DFT results

Compound; Symmetry; Case; Functional; Remark; Result
lone Na adatom on an octahedrally coordinated (1T) SnS2 monolayer; -; -; transition-state theory on HSE06//r²SCAN+rVV10 with r²SCAN+rVV10's prefactor; "the same calculation in r2SCAN+rVV10 missed its lab check on barriers; the program warned about an electronic state; may depend on the cell and k-mesh"; "jump rate per path along the easiest diffusion direction at 25 °C 3.3e+10 s⁻¹; jump rate per path along the easiest diffusion direction at 100 °C 7.9e+10 s⁻¹"
(0001) surface of β-Si3N4 bearing 6.0 NH2 and 6.0 NH per square nanometer; -; band of the scissor of CH2 bonded to two C (one mode per cell) at the reacting site after the step N-H* + Ru(EtCp)(dmpd) → N-Ru(EtCp)* + Hdmpd (dmpd = 2,4-dimethylpentadienyl), 1.5 nm² cell; PBEsol; "not checked against measurements; the product may have lower forms"; infrared band strength per cell for out-of-plane polarisation 0.2 km/mol
SiO2 on the polar faces of 4H-SiC; -; "C atom (bonded to 1 F at 1.42 Å and 3 Si at 1.87 to 1.89 Å; bonded to the added F; 0.9 Å into the 4H-SiC from the interface at the C face (000-1) of 4H-SiC) at a C dangling bond (backed by three Si) with added F (charge 0; 0.2 Å into the 4H-SiC from the interface at the C face (000-1) of 4H-SiC) in a stack"; PBEsol ΔSCF on HSE06 geometries; "atoms' shifts narrowly missed their lab check; one small model of the interface"; "EB(C 1s) − ⟨EB⟩(C 1s inside defect-free 4H-SiC) 1.99 eV; ΔE_init(C 1s) relative to the mean binding energy inside defect-free 4H-SiC 1.61 eV; core-hole screening component of the carbon 1s XPS shift from the mean peak position inside the 4H-SiC without the defect 0.38 eV"
alpha-quartz SiO2; -; F substitutional on O adjacent to a Zr substitutional on Si (F_O–Zr_Si), charge 0, spin 1/2, about C1 symmetry, nucleus: Zr with 3 O at 1.92 to 1.95 Å and 1 F at 2.24 Å, part of the defect and with the most spin; r²SCAN on HSE06 geometries; this charge is never the stable one; site spin magnetisation (Voronoi-cell integration) 0.473 electrons
Aurivillius-phase SrBi2Ta2O9; #36; Pt substitutional on Ta (Pt_Ta); HSE06; -; "E_ZPL (electron capture, initial charge 0) 2.76 eV; dFC (electron capture, initial charge state 0) 1.00 eV; average vibrational quantum for electron capture by a centre of charge 0 59 meV; lower bound on the HR factor for electron capture at charge 0 16.9; classical ΔEb for nonradiative electron capture at charge 0 0.77 eV; free-to-bound emission peak (radiative electron capture, initial q = 0) 1.76 eV"
V_O near the HfSiO4/Si(001) interface; -; 4.0 Å into the amorphous HfSiO4 from interface 1, the upper (001) face of Si against HfSiO4, at a site bonded to 2 Hf + 1 Si, Fermi level at the VBM of Si, against O2 molecules; HSE06; "one site in one model; not checked against measurements"; "E^f (q = +1) 4.91 eV; E^f (q = 0) 5.84 eV"
Ti at the coincidence interface of Cu(111) with two sheets of 2H-MoS2; -; substituting for Cu 3.1 Å from the interface plane, one solute atom per 1.04 nm², matched at 19:12 surface cells, rotated by 6.6°, MoS2 strained by -0.2% and -0.2%; r²SCAN+rVV10; "not checked against measurements; an idealized interface, with no sites tried inside the MoS2"; solute binding energy relative to a substitutional site in bulk Cu, negative if bound -0.19 eV
amorphous InGaZnO_x (In/Ga/Zn molar ratio 1/1/4); -; "O atom (neighbours Ga at 1.92 Å (which has 4 O), Zn at 1.96 Å (4 O), Zn at 2.03 Å (3 O), Zn at 2.15 Å (5 O); 2.89 Å from the defect) at an O vacancy (charge 0; the missing O was bonded to 1 Ga and 2 Zn; nearest metals Ga at 1.5 Å, Zn at 1.7 Å, Zn at 2.2 Å, Zn at 3.1 Å and Zn at 3.2 Å)"; LAK ΔSCF on r²SCAN geometries; "not checked against measurements; a learned potential made the glass"; ΔEB(O 1s) with respect to the pristine-film O average 0.17 eV
a-InGaO (In:Ga = 1:2); -; "Ga atom (neighbours O at 1.89, 1.89, 1.91, 2.00 and 2.07 Å; nearest metal Ga at 3.08 Å; 2.56 Å from the defect) at interstitial H (charge +1; as a hydroxyl; nearest metals Ga at 2.3 Å, Ga at 2.5 Å, Ga at 2.6 Å, In at 2.8 Å and In at 2.9 Å)"; HSE06 on r²SCAN geometries; "such values missed their lab check; a learned potential made the glass"; "nuclear quadrupole coupling constant C_Q of ⁷¹Ga 35.0 MHz; η (EFG) 0.35"
CH4 adsorbed on a free monolayer of MoSe2; -; coverage 0.66 per nm², intact; rev-vdW-DF2//r²SCAN+rVV10; not checked against measurements; adsorbate binding energy Eb (more negative = stronger binding) -0.11 eV
cubic dysprosium(III) oxide; -; Dy-site Rh, Wyckoff 8a site, 6-fold coordinated by O, mean neighbour distance 2.28 Å; DD-RSH-CAM; -; "shortest Rh–O bond length, q = 0 2.11 angstrom; Rh dopant offset from the lattice site at q = 0 0.01 angstrom; shortest Rh–O bond length, q = -1 2.17 angstrom; Rh dopant offset from the lattice site at q = -1 0.00 angstrom; shortest Rh–O bond length, q = -4 2.06 angstrom; Rh dopant offset from the lattice site at q = -4 1.39 angstrom"
vapor-phase exchange reaction of MoI4 with SiH3N(CH3)2 yielding Mo(N(CH3)2)I3 and SiH3I; -; -; ωB97M-V//ωB97X-D3(BJ); not checked against measurements; "ΔrH(298 K) -18.5 kJ mol⁻¹; ΔrG(100 °C, 1 bar) -21.8 kJ mol⁻¹; ΔrG(200 °C, 1 bar) -22.7 kJ mol⁻¹; ΔrG(300 °C, 1 bar) -23.8 kJ mol⁻¹; ΔrG(400 °C, 1 bar) -24.8 kJ mol⁻¹"